{"formula": "Ca4N2HBr", "sg": "R-3m", "xc": "DFT-r2SCAN", "wavenumber of the lowest-lying optical phonon at the Brillouin zone centre (negative if imaginary) [cm^-1]": 66.53, "one-third of the trace of the high-frequency dielectric tensor": 4.696, "directionally averaged long-wavelength refractive index": 2.167, "birefringence (n_e − n_o)": -0.030}
{"formula": "CaZn7O8", "sg": "P3m1", "case": "+2.25% biaxial strain in the (10-10) plane", "xc": "DFT-PBEsol", "wavenumber of the lowest-lying optical phonon at the Brillouin zone centre (negative if imaginary) [cm^-1]": 82.54}
{"formula": "Y-Ag-Zn compound YAg2Zn2", "sg": "I4/mmm", "xc": "DFT (LDA)", "wavenumber of the lowest-lying optical phonon at the Brillouin zone centre (negative if imaginary) [cm^-1]": 109.9}
{"formula": "GaIn3Se3S", "sg": "R3m", "xc": "rVV10", "wavenumber of the lowest-lying optical phonon at the Brillouin zone centre (negative if imaginary) [cm^-1]": 18.91}
{"formula": "scandium zinc tin oxide Sc2ZnSnO6", "sg": "R3", "xc": "DFT-PBEsol", "wavenumber of the lowest-lying optical phonon at the Brillouin zone centre (negative if imaginary) [cm^-1]": 110.8, "one-third of the trace of the high-frequency dielectric tensor": 4.752, "directionally averaged long-wavelength refractive index": 2.180, "birefringence (n_e − n_o)": -0.058}
{"formula": "CrB-type yttrium monosilicide", "case": "uniaxial strain ∥ [010]: -3%", "xc": "DFT-r2SCAN", "wavenumber of the lowest-lying optical phonon at the Brillouin zone centre (negative if imaginary) [cm^-1]": 156.8}
{"formula": "scandium niobium vanadium phosphide ScNbV2P2", "sg": "I4mm", "xc": "DFT-PBEsol", "wavenumber of the lowest-lying optical phonon at the Brillouin zone centre (negative if imaginary) [cm^-1]": 151.9}
{"formula": "Zn5Hg3S5Se3", "sg": "P3m1", "case": "biaxial ε_∥ = +2.4%, (0001) plane", "xc": "DFT-r2SCAN", "wavenumber of the lowest-lying optical phonon at the Brillouin zone centre (negative if imaginary) [cm^-1]": 13.10}
{"formula": "calcium ruthenium nickel germanide Ca2RuNiGe2", "sg": "P-4m2", "xc": "PET-OMat-S (machine-learned potential)", "wavenumber of the lowest-lying optical phonon at the Brillouin zone centre (negative if imaginary) [cm^-1]": 117.8}
{"formula": "platinum aluminum germanide PtAlGe", "sg": "F-43m", "case": "with the lattice vectors of PtAlSn", "xc": "DFT-r2SCAN", "wavenumber of the lowest-lying optical phonon at the Brillouin zone centre (negative if imaginary) [cm^-1]": 121.5}
{"formula": "nickel ditelluride", "sg": "Pnnm", "xc": "optB88-vdW", "wavenumber of the lowest-lying optical phonon at the Brillouin zone centre (negative if imaginary) [cm^-1]": 60.49}
{"formula": "PbZrCaSrO6", "sg": "R3", "case": "uniaxial strain ∥ [1-100]: +0.8%", "xc": "DFT-r2SCAN", "wavenumber of the lowest-lying optical phonon at the Brillouin zone centre (negative if imaginary) [cm^-1]": 102.7, "one-third of the trace of the high-frequency dielectric tensor": 4.557, "directionally averaged long-wavelength refractive index": 2.135}